DFT results

cubic SrTiO3 (Pm-3m) containing 2.1×10²¹ cm⁻³ substitutional F on O sites (4.17% site fraction), neutral dopants arranged periodically, fixed undoped r2SCAN cell, without spin-orbit interaction | HSE06 on r²SCAN geometries (remark: this method missed its lab check; forms that distort the whole host were lower) | Fermi level relative to the valence band maximum 3.708 eV | electron optical mass 0.779 mₑ | plasma energy E_p without background dielectric screening 1.93 eV
monoclinic HfO2 [P21/c], Si on Hf's site next to Ti on Hf's site, in its lowest form at each charge | r2SCAN (remark: the spin is unsure; not checked against measurements) | relaxation volume ΔV_rel of the -2 charge state, Fermi energy at the valence band edge 4.7 Å3 | relaxation volume of the defect with charge -2, electron chemical potential at the CBM 2.9 Å3 | strain derivative of the defect formation energy, dE_f/dε, for biaxial tension in the (001) plane, q = -2, E_F at the VBM -28 meV/% | strain sensitivity of the charged-state formation energy at the VBM, q = -2, uniaxial tensile stress along [100], signed per unit tensile strain -122 meV/%
BN [F-43m], Ni on B's site, charge -1, spin 1, about Cs symmetry, nucleus: Ni with 4 N at 1.81 to 1.82 Å, part of the defect and with the most spin | DD-PBE0 on HSE06 geometries (remark: transition-metal guests' couplings missed their lab check; the orbital term is left out, and may be large) | dipolar hyperfine parameter T for ⁶¹Ni (A_∥ = A_iso + 2T) 20.6 MHz
gas-phase dissociation Sn(OH)(iPr-amd)⁺ → Sn(iPr-amd)⁺ + OH, iPr-amd: N,N'-diisopropylacetamidinato | ωB97M-V//ωB97X-D3(BJ) (remark: not checked against measurements) | energy change on dissociation at 0 K 2.15 eV
orthorhombic NiSi (nickel silicide) [Pnma], freestanding 1.11-nm-thick (001)-oriented thin film, 16 atomic layers, Si termination top and bottom, bulk-truncated d_12(Si–Ni) = 0.59 Å, ordered H adatoms (5.9 nm⁻²) on the top face only, 300 K, I ∥ [010] | RPBE on rescaled r²SCAN geometries (remark: not checked against measurements) | ballistic electrical conductance per unit width with a rigid -0.2 eV shift of the Fermi level 8.09 G₀/nm | ballistic electrical conductance per unit width with a rigid -0.1 eV shift of the Fermi level 8.01 G₀/nm | ballistic electrical conductance per unit width with a rigid +0.1 eV shift of the Fermi level 7.43 G₀/nm | ballistic electrical conductance per unit width with a rigid +0.2 eV shift of the Fermi level 6.85 G₀/nm
diamond cubic Si [Fd-3m], S on Si's site next to Zn on Si's site, net spin 1 μB at charge +1 and 0 μB at charge 0 | HSE06 (remark: such values missed their lab check) | energy of the effective phonon mode at charge +1, 1D configuration coordinate for the +1/0 transition 24 meV | reorganisation energy λ for q = 0, starting at the q = +1 equilibrium geometry 0.14 eV | Huang-Rhys parameter for charge state 0, from the relaxed geometry of charge state +1 5.2 | energy of the effective phonon mode at charge 0, 1D configuration coordinate for the +1/0 transition 28 meV | FWHM at 0 K of the luminescence from electron capture by a centre of charge +1 0.15 eV
amorphous Ga-Zn oxide (Ga:Zn = 2:1), O atom (bonded to 3 Ga; to 2 Ga and 1 Zn without the defect; 1.93 Å from the defect) at an O vacancy (charge 0; the missing O was bonded to 3 Ga; nearest metals Ga at 1.5 Å, Ga at 1.9 Å, Ga at 2.2 Å, Ga at 3.1 Å and Zn at 3.4 Å) | r2SCAN (remark: not checked against measurements; a learned potential made the glass; includes a lasting rearrangement of the glass; with the core hole its sign may differ) | initial-state oxygen 1s core-electron binding energy minus its mean value in the film without defects 0.13 eV | change in the atom's initial-state O 1s binding energy on introducing the defect -0.32 eV
second transition state (TS2) of Ge–Si bond oxidation by H2SO5 in water, Ge(OH)3–SiH3 SiGe model cluster, 3 further explicit waters, etchant at 1 mol/L, its parts already together, multistep oxidation; at this point: Ge-O forms, O-O breaks and 2 H transfers | ωB97M-V/SMD//B3LYP-D4 | Wiberg bond index of the Ge–Si bond to the leaving group 0.05 | q_IAO(central Ge) 0.98 e | IAO-derived partial atomic charge on the Si being displaced 0.98 e | Wiberg index of the developing Ge···O bond 0.34
α-quartz O2Si [P3_221], Re_Si defect, charge +1, spin 1, about C2 symmetry, nucleus: O with 1 Si at 1.66 Å and 1 Re at 1.83 Å, 1.83 Å from the atom with the most spin, mean of 2 alike | HSE06 | isotropic ¹⁷O hyperfine constant A_iso -6.22 MHz | anisotropic ¹⁷O hyperfine coupling constant b (A∥ = a + 2b) 7.39 MHz | C_Q(¹⁷O) -5.49 MHz | asymmetry of the EFG tensor 0.17 | net unpaired spin inside the atomic Voronoi polyhedron 0.163 electrons | local s-channel spin population (PAW-sphere projection) 0.002 electrons
amorphous In-Ga-Zn oxide (In:Ga:Zn = 1:4:1), Ga atom (bonded to 4 O at 1.83 to 1.95 Å) (the 3rd highest in coupling of 3 such), defect-free, quenched sample 7 | HSE06 on r²SCAN geometries (remark: such values missed their lab check; a learned potential made the glass; the sign means little, as η is near 1) | C_Q(⁷¹Ga) 16.7 MHz
product complex (PC) for the ligand exchange NiCl2(g) + Ga(CH3)3(g) → Ni(CH3)Cl(g) + Ga(CH3)2Cl(g), triplet state | ωB97X-D3(BJ) | distance between the Ni and Cl atoms whose bond is broken in the reaction 2.27 Å | Mayer bond order of the Ni–Cl bond broken in the reaction 0.59 | distance between the Ga and C atoms whose bond is broken in the reaction 4.57 Å | Mayer bond order of the Ga–C bond broken in the reaction 0.00 | Ni–C distance (bond formed in the reaction) 1.93 Å | MBO of the Ni–C bond that forms in the reaction 1.06
gas-phase reaction W(CO)5(PH3) → W(CO)4(PH3) + CO | a collision-limit estimate on ωB97M(2)//PBE0-D3(BJ) (remark: not checked against measurements) | log10 k_∞ (s⁻¹), upper bound, 200 °C -3.3 | log10 k_∞ (s⁻¹), upper bound, 300 °C 0.5 | log10 k_∞ (s⁻¹), upper bound, 400 °C 3.1
hexagonal Ru [P6_3/mmc], Os in solid solution | PBEsol on r²SCAN geometries (remark: the same calculation in r2SCAN missed its lab check on differences between solutes) | equilibrium vacancy-mechanism diffusion activation energy Q, measured from its lowest-energy site 5.78 eV
Ir(CH2CHCH2)3* → Ir(CH2CHCH2)2(CH2CHCH)* + H* on Ir(111) precovered with 1.9 CH2CHCH2/nm², surface cell area 1.61 nm² | rev-vdW-DF2 (remark: this method missed its lab check on clean surfaces' barriers; any barrier to entering the layer is left out) | E_TS relative to the gas-phase reactant -0.32 eV
4H-CSi, Mg_Si-C_i, 4H polytype, -2 charge state, Si site with 4 C neighbors at 1.88–1.89 Å and C site with 4 Si neighbors at 1.88–1.90 Å | r2SCAN (remark: such values missed their lab check; the frozen core may make Si's shifts 10 to 20% too large) | initial-state Si 2p core-level shift (CLS, binding-energy scale) from pristine bulk for one atom in the shell 3.9 Å from the defect center, higher in value of the shell's 2 site classes -0.79 eV
amorphous In-Zn oxide (In:Zn = 2:1), In atom (bonded to 5 O at 2.07 to 2.23 Å), defect-free, quenched sample 7 | r2SCAN (remark: such values missed their lab check, which had only other elements; a learned potential made the glass; the sign means little, as η is near 1) | QCC C_Q for In-115 228 MHz | asymmetry η_Q of the quadrupole coupling tensor 0.94
Si migration along the Σ5 (210)[001] symmetric tilt grain boundary in fcc Rh | RPBE (remark: the same calculation in r2SCAN missed its lab check) | segregation energy, E_seg, with respect to the most stable bulk site in Rh (negative for attraction) -0.88 eV
α-Al2O3 [R-3c], C_Al-Ge_Al, charge -1, spin 1/2, about C3 symmetry, nucleus: O with 3 Al at 1.84 to 1.93 Å and 1 Ge at 1.89 Å, 1.89 Å from the atom with the most spin, mean of 3 alike | PBEsol on HSE06 geometries (remark: this charge is never the stable one) | isotropic ¹⁷O hyperfine constant A_iso -74.3 MHz | anisotropic ¹⁷O hyperfine coupling constant b (A∥ = a + 2b) -16.1 MHz | C_Q(¹⁷O) 1.82 MHz | net unpaired spin inside the atomic Voronoi polyhedron 0.098 electrons
GaAs(110) surface carrying 26.6 adsorbed oxygen atoms per nm², with no adsorbates beforehand, reaction H2O(g) → O(surface) + H2(g), 1.35 nm² surface cell | RPA@PBEsol//r²SCAN+rVV10 (remark: r2SCAN+rVV10 missed its lab check on metals; a rebuilt layer, which a real surface needn't reach) | avg. reaction energy, zero to current coverage 0.05 eV
amorphous In-Ga oxide (In:Ga = 3:1), O atom (bonded to 3 In and 1 Ga; 2.90 Å from the defect) at interstitial H (charge -1; as a hydroxyl; nearest metals Ga at 2.3 Å, Ga at 2.4 Å, In at 2.8 Å, In at 3.0 Å and In at 3.1 Å) | r2SCAN (remark: such values missed their lab check; a learned potential made the glass; it may ionize in a larger cell; metals trap two of the electrons, and in HSE06 such forms are almost never as stable as charge +1) | electric quadrupole coupling constant C_Q of the O-17 nucleus 2.38 MHz | asymmetry η_Q of the quadrupole coupling tensor 0.45
lone In adatom at a step of Ta(110) whose edge runs along a close-packed row | PBEsol | E(step foot) − E(terrace) -0.770 eV
SiH4 adsorbed on a (110) molybdenum surface already carrying 1.7 acetylacetonate groups per square nanometer, 1.75 nm² cell, acac: acetylacetonate | rev-vdW-DF2 (remark: this method missed its lab check on clean surfaces; the layer rearranges into a higher form than its reference, and a lower one may exist; an adsorbed state may be short-lived; it may split as it lands; the search may have missed a lower arrangement of the layer; the clean surface's cell may differ in width) | change in adsorption energy relative to the clean surface (positive = weaker binding) 0.16 eV
amorphous oxide with a metal composition of In:Ga:Zn = 5:1:6, Zn atom (bonded to 5 O at 2.01 to 2.38 Å), no defects, quench #6 | r2SCAN (remark: such values missed their lab check; a learned potential made the glass; the sign means little, as η is near 1) | nuclear quadrupole coupling constant C_Q of ⁶⁷Zn -22.5 MHz | asymmetry η_Q of the quadrupole coupling tensor 0.99
otherwise clean (110)-oriented InAs surface, reaction CH3* + H* → CH4(g) (recombinative desorption) at two bonded surface atoms (In-CH3 and As-H), 1.57 nm² surface cell | r²SCAN+rVV10 | R(C-H) in the transition-state geometry, new bond 1.62 Å | TS bond length of the In–C bond that is cleaved 2.34 Å | TS bond length of the As–H bond that is cleaved 1.80 Å | lower bound on the imaginary mode frequency at the first-order saddle point 1197 cm⁻¹
monolayer MoS2, with one top S in 16 missing, etch step CH3Cl(g) → CH3 (near the surface, with no covalent bond to it) + Cl (on 3 Mo) (CH3Cl breaking its C-Cl bond), 1.40 nm² cell | HSE06-D3(BJ)//r²SCAN+rVV10 (remark: its k-points omit Γ, so the gap may be too wide) | computed thin-slab energy gap before the reaction step, taking surface states into account 1.68 eV | E_HOMO − E_vac of the slab before reaction -6.28 eV | slab conduction band minimum (CBM) including surface states, relative to vacuum, before reaction -4.60 eV | computed band gap of the thin slab at the transition state, including surface states 1.32 eV | computed thin-slab band gap including surface states with the products adsorbed 1.09 eV
fluorinated (110) surface of rutile SnO2 bearing 9.3 F atoms per nm², reaction Sn(HCOO)2* + F* + HCOOH(g) → Sn(HCOO)3* + HF(g) at a top Sn atom (originally bonded to 5 O and 1 F), 1.29 nm² surface cell | HSE06-D3(BJ)//r²SCAN+rVV10 (remark: not checked against measurements; a state may be metastable; sensitive to the slab's thickness) | reaction energy of ligand uptake 0.31 eV
hexagonal La2O3(0001) hydroxylated to 10.0 OH groups/nm², Al atom (in CH4AlO; bonded to O and C, and to 2 O of the surface) of the adsorbed product of the step O-AlMe2* + H2O → O-AlMe(OH)* + CH4 (earlier: AlMe3 monomer binds at O-H and loses Me as CH4), surface coverage 0.83 nm⁻² | HSE06 ΔSCF on r²SCAN+rVV10 geometries (remark: not checked against measurements; one of several forms of this termination; the surface is metastable, as it has a lower form; the product may have lower forms; a little less sure, as it converged slowly) | Al 2p3/2 XPS binding energy relative to that of Al with 3 C neighbours in trimethylaluminium vapour -2.35 eV
Si3N4 on the polar planes of Al0.25Ga0.75N, N dangling bond (backed by two Si and one Ga) (charge +1; 1.3 Å into the amorphous Si3N4 from the interface at the metal face (0001) of Al0.25Ga0.75N; nearest its centre are N at 0.0 Å, Si at 1.7 Å and Si at 1.8 Å) in a stack | PBEsol on HSE06 geometries (remark: atoms' shifts narrowly missed their lab check; one small model of the interface; includes a wider rearrangement of the stack) | defect-induced initial-state N 1s CLS of a single atom at 0.0 Å from the centre of the defect -0.69 eV | defect-induced initial-state Si 2p CLS of a single atom at 1.7 Å from the centre of the defect 0.68 eV | defect-induced initial-state Si 2p CLS of a single atom at 1.8 Å from the centre of the defect 0.03 eV | defect-induced initial-state Ga 2p CLS of a single atom at 2.0 Å from the centre of the defect -0.13 eV | defect-induced initial-state N 1s CLS of a single atom at 2.5 Å from the centre of the defect 2.00 eV | defect-induced initial-state N 1s CLS of a single atom at 2.7 Å from the centre of the defect 2.63 eV
amorphous oxide with a metal composition of In:Ga:Zn = 1:1:4, Ga atom (bonded to 4 O; 2.61 Å from the defect) at interstitial H (charge -1; as a hydroxyl; nearest metals Ga at 2.4 Å, Ga at 2.6 Å, Ga at 2.6 Å, Zn at 2.7 Å and Zn at 2.8 Å) | r2SCAN (remark: such values missed their lab check; a learned potential made the glass; it may ionize in a larger cell; metals trap two of the electrons, and in HSE06 such forms are almost never as stable as charge +1; includes a lasting rearrangement of the glass; the sign means little, as η is near 1) | C_Q(⁷¹Ga) 10.0 MHz | asymmetry η_Q of the quadrupole coupling tensor 1
amorphous oxide with a metal composition of In:Ga:Zn = 3:1:2, O atom (neighbours Zn at 1.99 Å (which has 4 O), In at 2.14 Å (6 O), In at 2.23 Å (6 O), In at 2.25 Å (5 O)), quenched, defect-free, sample ID 5, 1 eV broadening applied, energy calibrant: measured ZnO peak | r²SCAN with half a core hole (remark: not checked against measurements; a learned potential made the glass) | absolute height of the 1st of 3 peaks in the oxygen K-edge absorption spectrum 1.24 Mb | absolute height of the 2nd of 3 peaks in the oxygen K-edge absorption spectrum 1.12 Mb | σ_peak (O K-edge XAS, peak 3 of 3) 0.47 Mb
the reaction SiCl2F2* → SiClF2* + Cl* on Si/Ti-terminated Ti5Si3(0001) | harmonic transition-state theory on rev-vdW-DF2 (remark: this method missed its lab check on barriers; the program warned about an electronic state; the barrier may be too low, as DFT didn't follow the whole path; it probably has a faster way to split) | log10(k_f/s⁻¹) at 200 °C 9.9 | log10(k_f/s⁻¹) at 300 °C 10.4 | log10(k_f/s⁻¹) at 400 °C 10.8 | 300 °C reverse rate constant per site at unit coverages, log10(k/s⁻¹) -5.5 | log10 of the reactive sticking probability at 300 °C 0.0
amorphous oxide with a metal composition of In:Ga:Zn = 2:1:3, In atom (bonded to 5 O at 2.10 to 2.54 Å), no defects, quench #4 | r2SCAN (remark: such values missed their lab check, which had only other elements; a learned potential made the glass) | QCC C_Q for In-115 -85 MHz | asymmetry η_Q of the quadrupole coupling tensor 0.70